Simulation summary

Hf3CrAl3Ge2 (P31m, no. 157), neutral hafnium monovacancy, pure-element reservoirs, 27-atom supercell
functional: PBEsol
formation energy: 2.47 eV

Nb2WMo4 (Fmm2, no. 42)
functional: HSE06
remark: doubtful: it includes the strain energy of another functional's geometry
formation energy: -0.05 eV/atom

MgCd3ZnTe5 (R3m), (11-20) surface, 6.8 Å film
functional: PET-OMat-S+D3(BJ) (machine-learned potential)
surface energy: 0.40 J/m2

Ti2TaNb8 (C2/m), (110) surface, 8.6 Å film
functional: PBEsol
work function: 3.86 eV

Cs2TiP2 (Ibam, no. 72)
functional: r²SCAN
lattice constant a: 7.701 Å
lattice constant b: 14.20 Å
lattice constant c: 6.476 Å

Hf3V2S10 (C2/m, no. 12)
functional: PBEsol+DMFT
largest lasting moment of a d shell in the paramagnet: 0.831 μB
largest instantaneous moment of a d shell: 1.890 μB
mass enhancement of the quasiparticles: 1.656

ScTi2Co3 (P4/mmm, no. 123)
functional: PBEsol
formation energy: -0.41 eV/atom

Mg2Ag3PdAl4 (P1, no. 1)
functional: MACE-MPA-0 (machine-learned potential)
remark: doubtful
transverse speed of sound in a polycrystal: 2.150 km/s
elastic Debye temperature: 276.9 K

W3VS5Se3 (Pm, no. 6), neutral selenium monovacancy (site 1 of 3), 24-atom simulation cell
functional: r²SCAN+rVV10+SOC
density of states within about 0.4 eV of the Fermi level: 0.305 states/eV per atom

Sc2Co3Al (R-3m), neutral B interstitial, 24-atom cell
functional: PBEsol+DMFT
largest lasting moment of a d shell in the paramagnet: 0.222 μB
largest instantaneous moment of a d shell: 1.418 μB

AlGaBi2O8 (Immm)
functional: vdW-DF3-opt2
shear modulus (Hill average): 75.95 GPa
Young's modulus (Hill average): 198.0 GPa
highest zone-centre vibration of the computed cell: 671.7 cm⁻¹
Poisson's ratio (Hill average): 0.304
longitudinal speed of sound in a polycrystal: 5.966 km/s
transverse speed of sound in a polycrystal: 3.168 km/s

Y2ScAg (P4/mmm, no. 123)
functional: r²SCAN+SOC
density of states within about 0.4 eV of the Fermi level: 1.393 states/eV per atom